Relaxed structures from a DFT study of Li at the coincidence interface of Cu(111) with N-terminated TiN(111)

They can include metastable forms and reference structures, such as a clean host or a free molecule. Learned potentials proposed many of the starting structures, and made any amorphous part.

A periodic cell (Cu83LiN36Ti27), relaxed in r2SCAN with the first 30 atoms held:
147
Lattice="7.5849 4.3791 0 -7.5849 4.3791 0 0 0 22.9093" pbc="T T T"
Ti -0.851 1.461 18.439
Ti -3.37 2.925 18.439
Ti 1.687 2.925 18.439
Ti -5.907 4.39 18.439
Ti -0.851 4.391 18.439
Ti 4.206 4.391 18.439
Ti -3.379 5.839 18.439
Ti 1.677 5.84 18.439
Ti -0.841 7.304 18.439
N -5.062 2.926 19.383
N -0.005 2.925 19.383
N 5.052 2.926 19.383
N -0.005 0.006 19.515
N -2.533 1.466 19.525
N 2.523 1.466 19.525
N -2.533 4.385 19.515
N 2.523 4.385 19.515
N -0.005 5.845 19.525
Cu -1.255 0.756 21.129
Cu -2.557 2.927 21.129
Cu 2.499 2.927 21.129
Cu -6.315 5.093 21.129
Cu -3.784 5.135 21.129
Cu -1.259 5.093 21.129
Cu 1.273 5.135 21.129
Cu 3.798 5.093 21.129
Cu -0.029 7.306 21.129
Cu -5.062 2.926 21.278
Cu -0.005 2.925 21.278
Cu 5.052 2.926 21.278
Cu -1.327 2.193 0.311
Cu 1.22 2.183 0.319
Cu 3.729 2.194 0.311
Cu -5.101 4.394 0.315
Cu -2.578 4.383 0.269
Cu -0.044 4.394 0.314
Cu 2.479 4.382 0.27
Cu 5.013 4.394 0.315
Cu 7.534 4.383 0.269
Cu -1.308 6.561 0.318
Cu 1.202 6.573 0.311
Cu 3.748 6.562 0.319
Cu -0.096 1.457 2.365
Cu 2.434 1.463 2.38
Cu -3.883 3.654 2.366
Cu -1.361 3.654 2.363
Cu 1.173 3.653 2.368
Cu 3.695 3.655 2.366
Cu 6.23 3.652 2.366
Cu -2.625 5.838 2.365
Cu -0.093 5.841 2.378
Cu 2.433 5.836 2.366
Cu 4.961 5.841 2.38
Cu 1.167 8.034 2.364
Cu 1.127 0.732 4.432
Cu -2.666 2.921 4.428
Cu -0.138 2.92 4.428
Cu 2.391 2.922 4.43
Cu 4.919 2.922 4.432
Cu -3.93 5.111 4.431
Cu -1.402 5.111 4.425
Cu 1.129 5.11 4.432
Cu 3.656 5.112 4.436
Cu 6.184 5.109 4.428
Cu -0.137 7.299 4.427
Cu 2.392 7.3 4.426
Cu -1.451 2.185 6.488
Cu 1.087 2.191 6.496
Cu 3.605 2.19 6.493
Cu -5.233 4.381 6.491
Cu -2.707 4.381 6.478
Cu -0.18 4.384 6.485
Cu 2.352 4.377 6.487
Cu 4.882 4.385 6.498
Cu 7.407 4.376 6.48
Cu -1.442 6.568 6.492
Cu 1.082 6.568 6.49
Cu 3.614 6.573 6.499
Cu -0.227 1.449 8.532
Cu -1.494 3.65 8.53
Cu -2.772 5.836 8.539
Cu 2.298 5.819 8.544
Cu 1.047 8.023 8.542
Cu 2.288 1.468 8.588
Cu 3.565 3.642 8.555
Cu -3.995 3.661 8.562
Cu 1.057 3.654 8.556
Cu 6.118 3.651 8.556
Cu -0.237 5.838 8.577
Cu 4.817 5.839 8.594
Cu -0.271 2.914 10.476
Cu 4.828 2.914 10.503
Cu 2.312 7.291 10.502
Cu 0.962 0.694 10.593
Cu -4.105 5.14 10.621
Cu -1.567 5.1 10.594
Cu 0.965 5.125 10.603
Cu 3.484 5.067 10.614
Cu 6.027 5.1 10.613
Cu -2.768 2.907 10.687
Cu -0.226 7.283 10.677
Li 2.126 2.915 11.015
N -2.501 1.46 12.277
N 0.058 2.922 12.348
N -7.568 4.388 12.269
N -2.504 4.386 12.268
N 2.56 4.393 12.275
N -5.022 5.831 12.282
N 0.022 5.837 12.276
N -5.031 2.924 12.385
N -2.51 7.303 12.384
Ti 0.882 1.456 13.332
Ti -1.651 2.925 13.315
Ti 0.881 4.391 13.337
Ti 5.927 4.391 13.343
Ti -1.657 5.837 13.335
Ti 3.4 5.84 13.346
Ti 0.865 7.304 13.32
Ti 3.405 2.924 13.36
Ti -4.185 4.387 13.351
N -0.822 1.466 14.656
N -3.343 2.924 14.659
N 1.704 2.924 14.661
N -5.883 4.383 14.662
N -0.823 4.383 14.655
N 4.231 4.387 14.665
N -3.353 5.84 14.665
N 1.702 5.844 14.663
N -0.822 7.303 14.66
Ti -2.515 1.465 15.887
Ti 2.539 1.467 15.894
Ti -5.044 2.924 15.89
Ti 0.014 2.924 15.886
Ti -7.572 4.383 15.888
Ti -2.514 4.384 15.886
Ti 2.54 4.382 15.893
Ti 0.012 5.845 15.888
Ti -2.516 7.303 15.893
N 0.849 1.464 17.116
N -1.68 2.925 17.115
N 3.375 2.925 17.119
N -4.206 4.385 17.117
N 0.849 4.386 17.117
N 5.908 4.386 17.117
N -1.677 5.843 17.118
N 3.379 5.845 17.117
N 0.848 7.304 17.116

A periodic cell (Cu83LiN36Ti27), relaxed in r2SCAN with the first 30 atoms held:
147
Lattice="7.5849 4.3791 0 -7.5849 4.3791 0 0 0 22.9093" pbc="T T T"
Ti -0.851 1.461 18.439
Ti -3.37 2.925 18.439
Ti 1.687 2.925 18.439
Ti -5.907 4.39 18.439
Ti -0.851 4.391 18.439
Ti 4.206 4.391 18.439
Ti -3.379 5.839 18.439
Ti 1.677 5.84 18.439
Ti -0.841 7.304 18.439
N -5.062 2.926 19.383
N -0.005 2.925 19.383
N 5.052 2.926 19.383
N -0.005 0.006 19.515
N -2.533 1.466 19.525
N 2.523 1.466 19.525
N -2.533 4.385 19.515
N 2.523 4.385 19.515
N -0.005 5.845 19.525
Cu -1.255 0.756 21.129
Cu -2.557 2.927 21.129
Cu 2.499 2.927 21.129
Cu -6.315 5.093 21.129
Cu -3.784 5.135 21.129
Cu -1.259 5.093 21.129
Cu 1.273 5.135 21.129
Cu 3.798 5.093 21.129
Cu -0.029 7.306 21.129
Cu -5.062 2.926 21.278
Cu -0.005 2.925 21.278
Cu 5.052 2.926 21.278
Cu -0.004 0.005 0.272
Cu -1.281 2.195 0.318
Cu 1.264 2.185 0.318
Cu 3.775 2.194 0.317
Cu -5.054 4.396 0.317
Cu -2.533 4.384 0.273
Cu 0.002 4.395 0.318
Cu 2.523 4.384 0.273
Cu 5.057 4.396 0.317
Cu -1.263 6.564 0.317
Cu 1.246 6.574 0.318
Cu 3.793 6.563 0.318
Cu -2.532 1.466 2.385
Cu -0.005 1.462 2.374
Cu 2.524 1.466 2.385
Cu -6.326 3.659 2.372
Cu -3.791 3.656 2.371
Cu -1.27 3.658 2.374
Cu 1.264 3.656 2.373
Cu 3.786 3.657 2.371
Cu 6.321 3.657 2.37
Cu -2.532 5.84 2.371
Cu -0.004 5.845 2.384
Cu 2.522 5.84 2.372
Cu -1.266 0.739 4.441
Cu 1.264 0.739 4.441
Cu -5.058 2.926 4.438
Cu -2.529 2.925 4.441
Cu -0.002 2.926 4.444
Cu 2.526 2.925 4.441
Cu 5.055 2.927 4.436
Cu -3.793 5.116 4.434
Cu -1.264 5.116 4.441
Cu 1.261 5.116 4.441
Cu 3.79 5.115 4.434
Cu -0.001 7.307 4.434
Cu 0.001 0.008 6.487
Cu -3.789 2.193 6.503
Cu -1.265 2.197 6.517
Cu 1.265 2.197 6.516
Cu 3.789 2.194 6.504
Cu -5.053 4.393 6.503
Cu -2.527 4.387 6.487
Cu 0.001 4.389 6.516
Cu 2.529 4.387 6.487
Cu 5.056 4.392 6.503
Cu -1.26 6.575 6.503
Cu 1.258 6.576 6.504
Cu -2.517 1.474 8.609
Cu -0.004 1.459 8.576
Cu 2.519 1.474 8.61
Cu -6.327 3.669 8.552
Cu -3.777 3.658 8.551
Cu -1.266 3.666 8.576
Cu 1.276 3.657 8.575
Cu 3.787 3.669 8.552
Cu 6.336 3.658 8.552
Cu -2.534 5.834 8.553
Cu 0.001 5.836 8.61
Cu 2.523 5.834 8.552
Cu -5.056 2.927 10.494
Cu 5.058 2.926 10.496
Li 0.001 2.927 10.596
Cu -3.804 5.098 10.644
Cu 3.784 5.136 10.645
Cu 0.022 7.306 10.644
Cu 1.262 0.746 10.659
Cu -2.52 2.925 10.657
Cu 2.566 2.926 10.656
Cu -1.281 5.149 10.657
Cu 1.259 5.11 10.658
Cu 6.302 5.084 10.655
N -0.001 0.011 12.241
N -2.524 1.468 12.25
N -2.525 4.381 12.241
N 2.522 4.381 12.24
N 2.521 1.467 12.25
N -0.001 5.838 12.25
N -5.058 2.924 12.386
N -0.002 2.924 12.433
N 5.055 2.924 12.389
Ti 0.842 1.464 13.331
Ti -1.689 2.926 13.331
Ti 3.367 2.925 13.342
Ti -4.212 4.392 13.332
Ti 0.843 4.387 13.33
Ti 5.899 4.388 13.342
Ti -1.686 5.843 13.341
Ti 3.373 5.838 13.332
Ti 0.834 7.305 13.333
N -0.847 1.463 14.662
N -3.372 2.925 14.656
N 1.685 2.925 14.662
N -5.903 4.386 14.655
N -0.847 4.386 14.662
N 4.209 4.387 14.654
N -3.375 5.842 14.654
N 1.682 5.842 14.656
N -0.842 7.304 14.655
Ti -0.003 0.003 15.886
Ti -2.534 1.463 15.886
Ti 2.528 1.463 15.886
Ti -5.06 2.925 15.887
Ti -0.003 2.925 15.89
Ti 5.053 2.925 15.883
Ti -2.535 4.387 15.886
Ti 2.528 4.387 15.886
Ti -0.003 5.848 15.886
N 0.841 1.464 17.115
N -1.692 2.925 17.115
N 3.365 2.925 17.115
N -4.217 4.386 17.116
N 0.84 4.387 17.115
N 5.897 4.387 17.115
N -1.688 5.843 17.115
N 3.368 5.844 17.116
N 0.838 7.304 17.116

A periodic cell (Cu83LiN36Ti27), relaxed in r2SCAN with the first 30 atoms held:
147
Lattice="7.5849 4.3791 0 -7.5849 4.3791 0 0 0 22.9093" pbc="T T T"
Ti -0.851 1.461 18.439
Ti -3.37 2.925 18.439
Ti 1.687 2.925 18.439
Ti -5.907 4.39 18.439
Ti -0.851 4.391 18.439
Ti 4.206 4.391 18.439
Ti -3.379 5.839 18.439
Ti 1.677 5.84 18.439
Ti -0.841 7.304 18.439
N -5.062 2.926 19.383
N -0.005 2.925 19.383
N 5.052 2.926 19.383
N -0.005 0.006 19.515
N -2.533 1.466 19.525
N 2.523 1.466 19.525
N -2.533 4.385 19.515
N 2.523 4.385 19.515
N -0.005 5.845 19.525
Cu -1.255 0.756 21.129
Cu -2.557 2.927 21.129
Cu 2.499 2.927 21.129
Cu -6.315 5.093 21.129
Cu -3.784 5.135 21.129
Cu -1.259 5.093 21.129
Cu 1.273 5.135 21.129
Cu 3.798 5.093 21.129
Cu -0.029 7.306 21.129
Cu -5.062 2.926 21.278
Cu -0.005 2.925 21.278
Cu 5.052 2.926 21.278
Cu -0.004 0.005 0.269
Cu -1.282 2.195 0.315
Cu 1.264 2.184 0.315
Cu 3.775 2.195 0.315
Cu -5.055 4.395 0.315
Cu -2.534 4.384 0.27
Cu 0.001 4.395 0.315
Cu 2.523 4.384 0.27
Cu 5.058 4.396 0.315
Cu -1.264 6.564 0.315
Cu 1.247 6.574 0.315
Cu 3.793 6.563 0.315
Cu -2.534 1.465 2.381
Cu -0.006 1.461 2.367
Cu 2.523 1.465 2.378
Cu -6.328 3.657 2.367
Cu -3.793 3.655 2.366
Cu -1.274 3.659 2.365
Cu 1.263 3.656 2.367
Cu 3.786 3.657 2.367
Cu 6.323 3.657 2.365
Cu -2.534 5.84 2.367
Cu -0.005 5.845 2.381
Cu 2.522 5.837 2.365
Cu -1.265 0.737 4.435
Cu 1.262 0.737 4.428
Cu -2.532 2.927 4.434
Cu -0.009 2.93 4.424
Cu 2.526 2.926 4.429
Cu 5.06 2.93 4.424
Cu -3.795 5.116 4.428
Cu -1.268 5.116 4.435
Cu 1.262 5.114 4.435
Cu 3.79 5.114 4.435
Cu -0.001 7.306 4.435
Cu 2.526 7.298 4.424
Cu 0.01 0.013 6.491
Cu -3.793 2.19 6.498
Cu -1.272 2.2 6.499
Cu 1.258 2.198 6.482
Cu 3.795 2.2 6.483
Cu -5.057 4.383 6.482
Cu -2.54 4.393 6.491
Cu -0.004 4.391 6.498
Cu 2.527 4.374 6.491
Cu 5.062 4.391 6.498
Cu -1.26 6.577 6.498
Cu 1.261 6.571 6.499
Cu -0.016 1.455 8.55
Cu -6.331 3.661 8.549
Cu -3.777 3.65 8.549
Cu 1.272 3.662 8.549
Cu 3.789 3.674 8.55
Cu -2.529 5.836 8.55
Cu -2.53 1.467 8.597
Li 2.526 1.467 8.581
Cu -1.271 3.667 8.553
Cu 6.332 3.657 8.553
Cu -0.002 5.846 8.595
Cu 2.521 5.834 8.553
Cu -5.058 2.938 10.495
Cu 0.008 2.918 10.495
Cu 5.042 2.92 10.496
Cu 1.253 0.755 10.648
Cu -2.506 2.926 10.648
Cu 2.546 2.921 10.647
Cu -3.811 5.1 10.647
Cu -1.278 5.135 10.648
Cu 1.248 5.096 10.647
Cu 3.777 5.137 10.649
Cu 6.303 5.094 10.649
Cu 0.02 7.304 10.647
N -0.005 0.003 12.258
N -2.529 1.464 12.263
N 2.528 1.464 12.251
N -2.526 4.382 12.258
N 2.527 4.388 12.258
N -0.001 5.844 12.26
N -5.058 2.924 12.393
N -0.001 2.924 12.393
N 5.056 2.924 12.393
Ti 0.844 1.459 13.337
Ti -1.692 2.925 13.337
Ti 3.363 2.926 13.337
Ti -4.211 4.391 13.338
Ti 0.845 4.39 13.336
Ti 5.901 4.39 13.338
Ti -1.685 5.84 13.336
Ti 3.372 5.84 13.338
Ti 0.836 7.305 13.335
N -0.846 1.463 14.661
N -3.371 2.925 14.661
N 1.685 2.925 14.659
N -5.903 4.386 14.659
N -0.846 4.386 14.661
N 4.21 4.386 14.661
N -3.375 5.843 14.659
N 1.682 5.843 14.661
N -0.844 7.304 14.661
Ti -0.002 0.006 15.888
Ti -2.531 1.465 15.888
Ti 2.525 1.465 15.888
Ti -5.06 2.926 15.888
Ti -0.002 2.924 15.888
Ti 5.052 2.924 15.888
Ti -2.532 4.385 15.889
Ti 2.525 4.385 15.888
Ti -0.003 5.844 15.889
N 0.84 1.464 17.117
N -1.691 2.925 17.116
N 3.366 2.925 17.117
N -4.216 4.387 17.117
N 0.84 4.387 17.117
N 5.897 4.387 17.116
N -1.688 5.844 17.117
N 3.369 5.844 17.117
N 0.837 7.304 17.117

A periodic cell (Cu83LiN36Ti27), relaxed in r2SCAN with the first 30 atoms held:
147
Lattice="7.5849 4.3791 0 -7.5849 4.3791 0 0 0 22.9093" pbc="T T T"
Ti -0.851 1.461 18.439
Ti -3.37 2.925 18.439
Ti 1.687 2.925 18.439
Ti -5.907 4.39 18.439
Ti -0.851 4.391 18.439
Ti 4.206 4.391 18.439
Ti -3.379 5.839 18.439
Ti 1.677 5.84 18.439
Ti -0.841 7.304 18.439
N -5.062 2.926 19.383
N -0.005 2.925 19.383
N 5.052 2.926 19.383
N -0.005 0.006 19.515
N -2.533 1.466 19.525
N 2.523 1.466 19.525
N -2.533 4.385 19.515
N 2.523 4.385 19.515
N -0.005 5.845 19.525
Cu -1.255 0.756 21.129
Cu -2.557 2.927 21.129
Cu 2.499 2.927 21.129
Cu -6.315 5.093 21.129
Cu -3.784 5.135 21.129
Cu -1.259 5.093 21.129
Cu 1.273 5.135 21.129
Cu 3.798 5.093 21.129
Cu -0.029 7.306 21.129
Cu -5.062 2.926 21.278
Cu -0.005 2.925 21.278
Cu 5.052 2.926 21.278
Cu -0.007 0.004 0.271
Cu -1.283 2.195 0.315
Cu 1.263 2.184 0.316
Cu 3.772 2.195 0.315
Cu -5.057 4.395 0.316
Cu -2.535 4.384 0.271
Cu -0.001 4.395 0.316
Cu 2.522 4.384 0.271
Cu 5.056 4.396 0.315
Cu -1.266 6.563 0.316
Cu 1.245 6.573 0.315
Cu 3.791 6.563 0.316
Cu -2.534 1.466 2.379
Cu -0.009 1.46 2.369
Cu 2.52 1.465 2.382
Cu -3.796 3.656 2.369
Cu -1.275 3.657 2.368
Cu 1.261 3.656 2.367
Cu 3.783 3.657 2.368
Cu 6.317 3.656 2.369
Cu -2.54 5.841 2.367
Cu -0.009 5.844 2.382
Cu 2.52 5.84 2.369
Cu 1.254 8.033 2.366
Cu -1.27 0.737 4.436
Cu 1.257 0.729 4.426
Cu -5.064 2.924 4.437
Cu -2.534 2.926 4.436
Cu -0.007 2.926 4.432
Cu 2.521 2.926 4.432
Cu 5.048 2.926 4.437
Cu -3.802 5.116 4.437
Cu -1.278 5.118 4.426
Cu 1.257 5.115 4.433
Cu 3.791 5.118 4.426
Cu -0.007 7.303 4.436
Cu -0.004 0.005 6.486
Cu -3.793 2.195 6.499
Cu -1.264 2.202 6.506
Cu 1.26 2.189 6.488
Cu 3.771 2.201 6.509
Cu -5.065 4.389 6.5
Cu -2.536 4.389 6.486
Cu -0.012 4.394 6.487
Cu 2.529 4.389 6.477
Cu 5.052 4.394 6.5
Cu -1.271 6.573 6.5
Cu 1.252 6.562 6.509
Li 1.276 3.665 8.544
Cu -2.534 1.468 8.596
Cu -0.015 1.452 8.551
Cu 2.524 1.465 8.6
Cu -6.332 3.668 8.553
Cu -3.786 3.659 8.552
Cu -1.281 3.668 8.553
Cu 3.788 3.668 8.553
Cu 6.328 3.657 8.552
Cu -2.54 5.836 8.553
Cu 2.521 5.843 8.552
Cu -0.009 5.852 8.601
Cu -5.065 2.929 10.5
Cu -0.019 2.919 10.494
Cu 5.053 2.92 10.5
Cu 1.244 0.772 10.639
Cu -2.519 2.921 10.649
Cu -3.811 5.097 10.65
Cu -1.269 5.125 10.645
Cu 3.768 5.13 10.641
Cu 6.296 5.092 10.648
Cu 2.55 2.924 10.659
Cu 1.251 5.099 10.655
Cu 0.018 7.305 10.652
N -0.001 0.005 12.248
N -2.529 4.384 12.249
N 2.525 4.381 12.25
N -2.53 1.462 12.256
N 2.527 1.462 12.264
N -0.003 5.843 12.265
N -5.058 2.922 12.393
N 0.002 2.925 12.395
N 5.054 2.923 12.394
Ti 0.845 1.459 13.335
Ti -1.692 2.924 13.333
Ti 3.364 2.924 13.343
Ti -4.212 4.39 13.335
Ti 0.844 4.39 13.339
Ti 5.902 4.389 13.336
Ti -1.684 5.839 13.335
Ti 3.373 5.837 13.335
Ti 0.835 7.304 13.336
N -0.847 1.463 14.658
N -3.372 2.924 14.658
N 1.685 2.924 14.661
N -5.903 4.385 14.66
N -0.847 4.385 14.66
N 4.21 4.385 14.659
N -3.375 5.841 14.66
N 1.682 5.843 14.659
N -0.844 7.304 14.66
Ti -0.004 0.005 15.887
Ti -2.532 1.463 15.887
Ti 2.525 1.464 15.89
Ti -5.059 2.924 15.888
Ti -0.003 2.924 15.888
Ti 5.053 2.924 15.888
Ti -2.532 4.384 15.887
Ti 2.525 4.385 15.889
Ti -0.003 5.844 15.888
N 0.84 1.464 17.116
N -1.692 2.924 17.116
N 3.365 2.925 17.116
N -4.216 4.386 17.117
N 0.84 4.387 17.116
N 5.897 4.386 17.116
N -1.688 5.843 17.116
N 3.369 5.843 17.117
N 0.837 7.304 17.116

A slab (Cu84LiN36Ti27), relaxed in r2SCAN with the first 30 atoms held:
148
Lattice="7.5849 4.3791 0 -7.5849 4.3791 0 0 0 34.14" pbc="T T F"
Ti -0.851 1.46 12.562
Ti -3.37 2.925 12.562
Ti 1.687 2.925 12.562
Ti -5.908 4.39 12.562
Ti -0.851 4.39 12.562
Ti 4.206 4.39 12.562
Ti -3.38 5.839 12.562
Ti 1.677 5.839 12.562
Ti -0.842 7.304 12.562
N -5.062 2.925 13.506
N -0.005 2.925 13.506
N 5.052 2.925 13.506
N -0.005 0.006 13.638
N -2.534 1.465 13.649
N 2.523 1.465 13.649
N -2.534 4.385 13.638
N 2.523 4.385 13.638
N -0.005 5.844 13.649
Cu -1.256 0.756 15.253
Cu -2.558 2.927 15.253
Cu 2.499 2.927 15.253
Cu -6.316 5.093 15.253
Cu -3.784 5.134 15.253
Cu -1.259 5.093 15.253
Cu 1.273 5.135 15.253
Cu 3.798 5.093 15.253
Cu -0.029 7.306 15.253
Cu -5.062 2.925 15.401
Cu -0.005 2.925 15.401
Cu 5.052 2.925 15.401
Li 1.68 2.925 5.208
N -0.001 0.014 6.509
N -2.535 1.468 6.488
N 2.501 1.503 6.474
N -5.059 2.925 6.488
N 0.038 2.925 6.474
N 5.042 2.925 6.509
N 2.501 4.347 6.474
N -2.535 4.382 6.488
N -0.001 5.837 6.509
Ti -1.687 2.925 7.302
Ti -4.221 4.388 7.302
Ti 5.894 4.385 7.327
Ti -1.691 5.845 7.327
Ti 3.364 5.841 7.303
Ti 0.838 7.304 7.327
Ti 0.829 1.45 7.378
Ti 3.384 2.925 7.378
Ti 0.829 4.4 7.378
N -0.848 1.468 8.825
N -3.375 2.925 8.808
N 1.681 2.925 8.848
N -5.902 4.388 8.825
N -0.848 4.382 8.825
N 4.205 4.387 8.825
N -3.38 5.842 8.825
N 1.682 5.841 8.825
N -0.847 7.304 8.831
Ti -2.533 1.465 9.994
Ti 2.525 1.463 10.01
Ti -5.06 2.924 9.995
Ti -0.006 2.924 10.011
Ti 5.056 2.924 10.007
Ti -2.534 4.383 9.993
Ti 2.525 4.385 10.01
Ti 7.578 4.38 10.006
Ti -0.007 5.848 10.006
N 0.837 1.464 11.24
N -1.692 2.924 11.234
N 3.368 2.924 11.239
N -4.218 4.382 11.234
N 0.837 4.385 11.239
N 5.893 4.385 11.236
N -1.691 5.843 11.236
N 3.368 5.846 11.235
N 0.84 7.303 11.235
Cu -0.005 0.007 17.307
Cu -2.533 4.386 17.307
Cu 2.524 4.386 17.307
Cu -1.281 2.197 17.353
Cu 1.265 2.186 17.354
Cu 3.775 2.197 17.353
Cu -5.054 4.397 17.353
Cu 0.003 4.397 17.353
Cu 5.059 4.397 17.353
Cu -1.263 6.565 17.354
Cu 1.247 6.576 17.353
Cu 3.793 6.565 17.354
Cu -2.533 1.468 19.422
Cu -0.006 1.463 19.408
Cu 2.523 1.468 19.422
Cu -6.329 3.661 19.407
Cu -3.792 3.659 19.407
Cu -1.272 3.661 19.407
Cu 1.264 3.659 19.407
Cu 3.784 3.66 19.407
Cu 6.321 3.659 19.407
Cu -2.535 5.842 19.408
Cu -0.005 5.847 19.422
Cu 2.522 5.842 19.408
Cu -1.266 0.74 21.479
Cu 1.26 0.74 21.479
Cu -5.059 2.93 21.47
Cu -2.531 2.93 21.479
Cu -0.003 2.93 21.47
Cu 2.526 2.93 21.479
Cu 5.054 2.93 21.47
Cu -3.795 5.119 21.479
Cu -1.268 5.119 21.479
Cu 1.262 5.119 21.479
Cu 3.788 5.119 21.479
Cu -0.003 7.31 21.479
Cu -0.003 0.011 23.543
Cu -3.796 2.201 23.541
Cu -1.266 2.201 23.541
Cu 1.261 2.201 23.541
Cu 3.79 2.201 23.541
Cu -5.06 4.39 23.541
Cu -2.532 4.39 23.543
Cu -0.003 4.39 23.541
Cu 2.525 4.39 23.543
Cu 5.054 4.39 23.541
Cu -1.268 6.58 23.541
Cu 1.262 6.58 23.541
Cu -2.528 1.473 25.6
Cu 0 1.473 25.601
Cu 2.528 1.473 25.6
Cu -6.321 3.663 25.602
Cu -3.793 3.663 25.602
Cu -1.264 3.663 25.602
Cu 1.264 3.663 25.602
Cu 3.792 3.663 25.602
Cu 6.32 3.663 25.602
Cu -2.529 5.852 25.601
Cu 0 5.852 25.6
Cu 2.528 5.852 25.601
Cu -1.266 0.743 27.642
Cu 1.262 0.743 27.642
Cu -5.058 2.932 27.642
Cu -2.53 2.932 27.642
Cu -0.002 2.932 27.642
Cu 2.527 2.932 27.642
Cu 5.055 2.932 27.642
Cu -3.794 5.122 27.642
Cu -1.266 5.122 27.642
Cu 1.262 5.122 27.642
Cu 3.791 5.122 27.642
Cu -0.002 7.311 27.642

A slab (Cu84LiN36Ti27), relaxed in r2SCAN with the first 30 atoms held:
148
Lattice="7.5849 4.3791 0 -7.5849 4.3791 0 0 0 34.14" pbc="T T F"
Ti -0.851 1.46 12.562
Ti -3.37 2.925 12.562
Ti 1.687 2.925 12.562
Ti -5.908 4.39 12.562
Ti -0.851 4.39 12.562
Ti 4.206 4.39 12.562
Ti -3.38 5.839 12.562
Ti 1.677 5.839 12.562
Ti -0.842 7.304 12.562
N -5.062 2.925 13.506
N -0.005 2.925 13.506
N 5.052 2.925 13.506
N -0.005 0.006 13.638
N -2.534 1.465 13.649
N 2.523 1.465 13.649
N -2.534 4.385 13.638
N 2.523 4.385 13.638
N -0.005 5.844 13.649
Cu -1.256 0.756 15.253
Cu -2.558 2.927 15.253
Cu 2.499 2.927 15.253
Cu -6.316 5.093 15.253
Cu -3.784 5.134 15.253
Cu -1.259 5.093 15.253
Cu 1.273 5.135 15.253
Cu 3.798 5.093 15.253
Cu -0.029 7.306 15.253
Cu -5.062 2.925 15.401
Cu -0.005 2.925 15.401
Cu 5.052 2.925 15.401
N -0.005 0.006 6.501
N -2.534 1.466 6.501
N 2.523 1.466 6.501
N -5.062 2.925 6.501
N -0.005 2.925 6.501
N 5.051 2.925 6.501
N -2.534 4.385 6.501
N 2.523 4.385 6.501
N -0.005 5.845 6.501
Ti 0.837 1.466 7.309
Ti -1.691 2.925 7.309
Ti 3.366 2.925 7.309
Ti -4.219 4.385 7.309
Ti 0.837 4.385 7.309
Ti 5.894 4.385 7.309
Ti -1.691 5.845 7.309
Ti 3.366 5.845 7.309
Ti 0.837 7.305 7.309
N -0.848 1.465 8.846
N -3.375 2.925 8.846
N 1.681 2.925 8.846
N -5.905 4.385 8.846
N -0.848 4.385 8.846
N 4.208 4.385 8.846
N -3.377 5.844 8.846
N 1.68 5.844 8.846
N -0.847 7.304 8.846
Ti -0.005 0.004 9.992
Ti -2.533 1.464 9.992
Ti 2.524 1.464 9.992
Ti -5.061 2.924 9.993
Ti -0.004 2.924 9.993
Ti 5.052 2.924 9.993
Ti -2.533 4.384 9.992
Ti 2.524 4.384 9.992
Ti -0.005 5.843 9.992
N 0.838 1.465 11.237
N -1.69 2.924 11.236
N 3.366 2.924 11.236
N -4.219 4.384 11.236
N 0.838 4.384 11.236
N 5.894 4.384 11.236
N -1.69 5.844 11.237
N 3.367 5.844 11.237
N 0.838 7.303 11.236
Cu -0.005 0.005 17.308
Cu -2.533 4.385 17.308
Cu 2.524 4.385 17.308
Cu -1.281 2.196 17.354
Cu 1.265 2.184 17.354
Cu 3.775 2.196 17.353
Cu -5.054 4.395 17.353
Cu 0.002 4.396 17.354
Cu 5.06 4.396 17.354
Cu -1.263 6.564 17.354
Cu 1.247 6.575 17.354
Cu 3.794 6.564 17.354
Cu -2.532 1.466 19.423
Cu -0.006 1.459 19.408
Cu 2.523 1.464 19.422
Cu -6.329 3.656 19.408
Cu -3.793 3.656 19.409
Cu -1.273 3.658 19.408
Cu 1.264 3.656 19.407
Cu 3.785 3.658 19.408
Cu 6.32 3.656 19.409
Cu -2.536 5.84 19.408
Cu -0.006 5.845 19.422
Cu 2.523 5.84 19.408
Cu -1.266 0.735 21.482
Cu 1.259 0.73 21.479
Cu -5.059 2.924 21.473
Cu -2.531 2.927 21.482
Cu -0.004 2.925 21.468
Cu 2.526 2.925 21.476
Cu 5.053 2.927 21.473
Cu -3.797 5.114 21.482
Cu -1.273 5.117 21.479
Cu 1.261 5.116 21.476
Cu 3.791 5.116 21.479
Cu -0.005 7.304 21.482
Cu -3.793 2.197 23.549
Cu -1.268 2.195 23.545
Cu 1.259 2.189 23.53
Cu 3.789 2.195 23.544
Cu -5.062 4.379 23.548
Cu -2.537 4.387 23.55
Cu -0.009 4.387 23.53
Cu 2.529 4.387 23.531
Cu 5.056 4.387 23.549
Cu 7.581 4.379 23.55
Cu -1.274 6.576 23.548
Cu 1.261 6.574 23.544
Cu -2.528 1.468 25.62
Cu 0.002 1.463 25.599
Cu 2.525 1.464 25.598
Cu -6.322 3.655 25.62
Cu -3.794 3.656 25.618
Cu -1.267 3.66 25.599
Cu 1.263 3.656 25.561
Cu 3.793 3.66 25.599
Cu 6.32 3.656 25.618
Cu -2.531 5.847 25.62
Cu -0.005 5.846 25.598
Cu 2.531 5.845 25.599
Cu -0.002 2.926 27.625
Cu 2.524 2.925 27.623
Cu 1.261 5.113 27.625
Cu -1.265 0.738 27.66
Cu 1.261 0.749 27.671
Cu -5.061 2.922 27.66
Cu -2.528 2.926 27.66
Cu 5.05 2.926 27.66
Cu -3.798 5.117 27.659
Cu -1.256 5.108 27.671
Cu 3.777 5.108 27.672
Cu -0.002 7.301 27.66
Li 1.267 3.653 29.74
